DFT results

Within MACE-MPA-0 (machine-learned potential), Zr2FeB2 (P4/mbm) (+1.2% shear strain between [001] and [100]) is found to have an E_strained − E_unstrained of 0.636 meV atom⁻¹ and a shear stress of 1.343 GPa.
A 2D slab of molybdenum(IV) sulfide (-2.4% in-plane biaxial strain) was studied in PBEsol, where its E_strained − E_unstrained equals 19.43 meV atom⁻¹ and its average in-plane stress (tensile positive) equals -4.612 N/m.
Within PBE, ZrPtSi (F-43m) (-1.5% isotropic strain within the (001) plane) is found to have an E_strained − E_unstrained of 5.843 meV atom⁻¹ and a mean in-plane normal stress in the tension-positive convention of -3.168 GPa.
Within RPBE+D3, SnSi2C3 (P3m1) (-3% biaxial strain in the (0001) plane) is found to have an E_strained − E_unstrained of 31.70 meV atom⁻¹ and a mean in-plane normal stress in the tension-positive convention of -13.77 GPa.